DFT results

Sr2FeO3Br in P4/nmm | r²SCAN+U+rVV10 (remark: without LO-TO splitting) | top zone-centre optical mode 646 cm^-1
Ag2 Ba1 Hf1 S4 in No. 23 | r²SCAN+rVV10 (remark: without LO-TO splitting) | top zone-centre optical mode 366 cm^-1
C1 F2 Gd1 K1 O3 in No. 70 | DFT-r2SCAN (remark: without LO-TO splitting) | top zone-centre optical mode 1508 cm^-1
La1 Na1 O4 Ti1 in No. 129 | DFT-r2SCAN (remark: without LO-TO splitting) | top zone-centre optical mode 914 cm^-1